Simulation summary

When an N atom (bonded to 2 C, and to Si of the surface) of intact adsorbed pyridine on amorphous Si3N4 slab with 4.3 F/nm² and 4.3 NH/nm² on its surface (θ = 0.86 nm⁻²) is calculated with HSE06 ΔSCF on r2SCAN+rVV10 geometries (remark: not checked against measurements; one small patch, and a learned potential made the glass; the surface is metastable, as it has a lower form; less sure, as electrons probably drifted into a level that the hole pulls down), the N 1s core-level shift vs. N bonded to 2 C in gas-phase pyridine is 1.24 eV. When an N atom (bonded to 3 Si at 1.65 to 1.71 Å; 4.6 Å from the defect's centre; 3.7 Å into the amorphous Si3N4 from the interface at the N face (000-1) of Al0.25Ga0.75N) at an N vacancy (charge -1; 0.8 Å into the Al0.25Ga0.75N from the interface at the N face (000-1) of Al0.25Ga0.75N) in a stack of Si3N4 on the polar faces of Al0.25Ga0.75N is calculated with PBEsol ΔSCF on HSE06 geometries (remark: atoms' shifts narrowly missed their lab check; one small model of the interface), the defect-induced shift in the N 1s binding energy of the same atom is -0.33 eV, the initial-state N 1s binding energy shift relative to the same atom in the defect-free structure is -0.32 eV and the final-state contribution to the N 1s core-level shift relative to the same atom without the defect is -0.01 eV. We ran PBEsol ΔSCF on r2SCAN+rVV10 geometries on an N atom (bonded to 2 C and Zr, and to Si of the surface) of intact adsorbed Zr(NEtMe)4 on dried amorphous SiO2, with strained, exposed Si and 1.4 free OH per nm² (coverage 0.69 per nm²) (remark: not checked against measurements; one small patch, and a learned potential made the glass; the surface is metastable, as it has a lower form; at best metastable, as a reacted form is lower) and found that its shift in nitrogen 1s binding energy from that of nitrogen bonded to 2 C and Zr in gaseous tetrakis(ethylmethylamino)zirconium is 1.75 eV. We ran r2SCAN ΔSCF on HSE06 geometries on an N atom (bonded to 2 Si at 1.63 Å with an angle of 121°; 3.8 Å from the defect's centre; 3.4 Å into the amorphous Si3N4 from the interface) at a Si dangling bond (backed by three N) with B in place of the Si (charge -2; 6.6 Å into the amorphous Si3N4 from the interface) in a stack of Si3N4 capped with SiO2 (remark: atoms' shifts narrowly missed their lab check; one small model of the interface; its carriers may lie in a trap of the stack's own) and found that its core-level shift (CLS) of N 1s from its mean binding energy inside the pristine (defect-free) amorphous Si3N4 is -3.20 eV. When an N atom (in C12H29N3Ta; bonded to 2 C and Ta) of the adsorbed product of the step O-H* + Ta(NtBu)(NEt2)3 → O-Ta(NtBu)(NEt2)2* + HNEt2 on monoclinic HfO2(-111) hydroxylated to 2.3 bridged and 2.3 terminal OH groups/nm² (θ = 0.76 nm⁻²) is calculated with r2SCAN ΔSCF on r2SCAN+rVV10 geometries (remark: not checked against measurements; the product may have lower forms), the N 1s core-electron binding-energy shift compared with N bonded to 2 C and Ta in isolated gas-phase Ta(NtBu)(NEt2)3 is 0.18 eV, the initial-state part of the N 1s shift (relative to N bonded to 2 C and Ta in gaseous Ta(NtBu)(NEt2)3) is 1.14 eV and the final-state (screening) part of the N 1s shift (relative to N bonded to 2 C and Ta in gaseous Ta(NtBu)(NEt2)3) is -0.96 eV. When a substitutional Tc impurity at the Ga site in alpha-GaN (charge 0, atom: N with 3 Ga at 1.94 to 1.95 Å and 1 Tc at 2.00 Å, 2.0 Å from the defect) is calculated with r2SCAN ΔSCF (remark: such values missed their lab check), the N 1s core-level binding energy shift from the defect-free crystal is -0.05 eV, the N 1s BE shift due to initial-state effects, relative to the perfect lattice is 0.15 eV and the final-state term of the N 1s CLS (referenced to the defect-free bulk) is -0.20 eV. We ran r2SCAN ΔSCF on r2SCAN+rVV10 geometries on an N atom (bonded to 2 C and Zr, and to Ir of the surface; one of 2 alike) of intact adsorbed Zr(NEtMe)4 on Ir(111) (clean surface) (θ = 0.63 nm⁻²) (remark: not checked against measurements) and found that its core-level N 1s binding-energy shift (relative to N bonded to 2 C and Zr in gaseous Zr(NEtMe)4, after adding the adsorbate-free surface's work function) is 0.71 eV, its initial-state part of the N 1s shift (relative to N bonded to 2 C and Zr in gaseous Zr(NEtMe)4, after adding the adsorbate-free surface's work function) is 3.05 eV and its final-state (screening) part of the N 1s shift (relative to N bonded to 2 C and Zr in gaseous Zr(NEtMe)4, after adding the adsorbate-free surface's work function) is -2.34 eV. We ran PBEsol ΔSCF on r2SCAN+rVV10 geometries on an N atom (in C12H29N3Ta; bonded to C and Ta; accepting an H bond from O) of the adsorbed product of the step O-H* + Ta(NtBu)(NEt2)3 → O-Ta(NtBu)(NEt2)2* + HNEt2 on hydroxylated hexagonal La2O3(0001), with 10.0 OH per nm² (coverage 0.83 per nm²) (remark: not checked against measurements; one of several forms of this termination; the surface is metastable, as it has a lower form; the product may have lower forms; a little less sure, as it converged slowly) and found that its core-level N 1s binding-energy shift (relative to N bonded to C and Ta in gaseous Ta(NtBu)(NEt2)3) is -1.88 eV. When an N atom (in a molecule with no bond to the surface; bonded to 3 C) of intact adsorbed NEt3 on bare Cu(111) (coverage 1.14 per nm²) is calculated with PBEsol ΔSCF on r2SCAN+rVV10 geometries (remark: not checked against measurements; a charge-transfer final state, so the main line may lie higher), the core-level N 1s binding-energy shift (relative to N bonded to 3 C in gaseous NEt3, after adding the adsorbate-free surface's work function) is -0.42 eV. We ran HSE06 ΔSCF on r2SCAN+rVV10 geometries on an N atom (bonded to 2 C and Si, and to Ga of the surface) of intact adsorbed SiH2(NEt2)2 on amorphous InGaZnO4 with 6.9 OH per nm² (coverage 0.43 per nm²) (remark: not checked against measurements; one small patch, and a learned potential made the glass; the surface is metastable, as it has a lower form; at best metastable, as a reacted form is lower; a bond of the surface opens) and found that its N 1s core-level shift (CLS) vs. N bonded to 2 C and Si in gas-phase BDEAS is 0.07 eV. When an N atom (bonded to 1 Al at 1.90 Å and 3 Ga at 1.94 to 1.98 Å; 3.2 Å from the defect's centre; 6.0 Å into the Al0.25Ga0.75N from the interface at the Ga face (0001) of GaN) at an N vacancy (charge +1; 6.1 Å into the Al0.25Ga0.75N from the interface at the Ga face (0001) of GaN) in a stack of pseudomorphic Al0.25Ga0.75N on GaN(0001) is calculated with HSE06 ΔSCF (remark: atoms' shifts narrowly missed their lab check; one small model of the interface; the alloy is an ordered stand-in), the defect-induced shift in the N 1s binding energy of the same atom is 0.42 eV. We ran HSE06 ΔSCF on an N atom (bonded to 3 Si at 1.69 to 1.94 Å; 4.3 Å from the defect's centre; 1.8 Å into the amorphous Si4O5N2 from the interface) at a Si dangling bond (backed by three Si, a model of the Pb1 centre) with added O (charge -1; 0.2 Å into the Si from the interface) in a stack of Si4O5N2-covered Si(001) (remark: atoms' shifts narrowly missed their lab check; one small model of the interface) and found that its defect-induced shift in the N 1s binding energy of the same atom is -1.33 eV. We ran RPBE ΔSCF on r2SCAN+rVV10 geometries on an N atom (bonded to 2 C and Zr, and to Ru of the surface; one of 2 alike) of intact adsorbed ZrCp(NMe2)3 on bare RuAl (110) substrate (θ = 1.00 nm⁻²) (remark: not checked against measurements) and found that its core-level N 1s binding-energy shift (relative to N bonded to 2 C and Zr in gaseous ZrCp(NMe2)3, a mean over 3 such atoms, after adding the adsorbate-free surface's work function) is 0.53 eV. We ran RPBE ΔSCF on r2SCAN+rVV10 geometries on an N atom (in C4H12HfN2; bonded to 2 C and Hf) of the adsorbed product of the step Hf(NMe2)3* → Hf(NMe2)2* + NMe2* (earlier: Hf(NMe2)4 dissociates at its bond to NMe2) on bare TiN (100) substrate (θ = 0.86 nm⁻²) (remark: not checked against measurements; the program warned about the relaxation's electronic state; the product may have lower forms; the hole is probably overscreened in this small cell) and found that its BE(N 1s) + Φ(adsorbate-free surface) − BE(N 1s, N bonded to 2 C and Hf in Hf(NMe2)4 gas) is -1.80 eV. We ran PBEsol ΔSCF on r2SCAN+rVV10 geometries on an N atom (in C9H24N3Zr; bonded to 2 C and Zr; accepting an H bond from O; one of 3 alike) of the adsorbed product of the step O-H* + Zr(NEtMe)4 → O-Zr(NEtMe)3* + HNEtMe on hydroxylated α-Al2O3(0001) termination with 15.3 μ-OH/nm² (θ = 0.73 nm⁻²) (remark: not checked against measurements; the product may have lower forms) and found that its shift in nitrogen 1s binding energy from that of nitrogen bonded to 2 C and Zr in gaseous tetrakis(ethylmethylamino)zirconium is -1.38 eV. We ran r2SCAN ΔSCF on r2SCAN+rVV10 geometries on an N atom (bonded to 3 H, and to Zr of the surface; donating an H bond to O) of intact adsorbed NH3 on hydroxylated (-111) face of monoclinic-phase ZrO2 bearing 4.5 bridging OH groups per square nanometer (θ = 0.75 nm⁻²) (remark: not checked against measurements; a bond of the surface opens) and found that its ΔBE(N 1s) vs. gas-phase NH3 (reference N bonded to 3 H) is -1.16 eV, its N 1s XPS shift due to initial-state effects, relative to N with 3 bonded H neighbors in NH3 vapor is 0.81 eV and its final-state effect on the N 1s core-electron binding energy shift from N bonded to 3 H in gaseous NH3 is -1.97 eV.